| crystal | symmetry | system | theory | remark | result |
|---|---|---|---|---|---|
| Rh2Pd6ZnIn7(110) slab | Fd-3m | - | r2SCAN meta-GGA | on the RhPd3ZnIn3 side of (110), with the saddle 0.42 eV below the gas | barrier to splitting gaseous H2 in r2SCAN 0 eV |
| BeAl2Si34C36 | Cm | no spin | r2SCAN meta-GGA | - | volume 10 Å³/atom |
| Ni2Al2Si | P-3m1 | - | r2SCAN meta-GGA | - | net moment 0.0 μB/atom |
| Sc8ThSi2S9 | C2/m | - | r2SCAN meta-GGA | - | bulk modulus 74 GPa |
| La6Rh5(11-20) slab | P-31m | - | DFT-LDA | - | surface energy 1.1 J/m2 |
| Ag2BeSnTe4 | I-42m | start: HSE06 | G₀W₀@HSE06 | - | least direct gap by G0W0 from HSE06 0.49 eV; excess of the least direct gap over the band gap by G0W0 from HSE06 0.00 eV |
| PrClF2 | P21/m | - | r2SCAN meta-GGA | - | volume 18 Å³/atom |
| Zr36Au17C17PS | Cm | - | r2SCAN meta-GGA | - | shear modulus 57 GPa; Young's modulus 153 GPa |
| Co2AlSi3 | Pn-3m | - | r2SCAN meta-GGA | - | mean energy of a set of vacancies 1.73 eV |
| CsSc12Te15 | P-62m | - | r²SCAN+rVV10 | - | net moment 0.0 μB/atom |
| Ba2(O2)5 | C2/m | - | r²SCAN+rVV10 | - | density 3.94 g/cm³; energy above competing phases 48 meV/atom; cohesive energy 3.81 eV/atom; states at Fermi level 0.20 per eV per atom |
| Ac3GeS2(001) slab | Pmma | - | r2SCAN meta-GGA | - | surface energy 0.6 J/m2 |
| Tm2Pt(112) slab | Pnma | - | r2SCAN meta-GGA | - | work function 3.5 eV |
| SiB38N37 | P3 | - | r2SCAN meta-GGA | - | density 1.93 g/cm³; energy above competing phases 75 meV/atom; cohesive energy 6.76 eV/atom |
| tetragonal scheelite BiVO4 | I41/a | - | HSE06 hybrid DFT | - | computed least direct gap 3.37 eV |
| Ni4ZnGa6Ge2(01-11) slab | R-3m | no spin | r2SCAN meta-GGA | - | surface energy 1.0 J/m2 |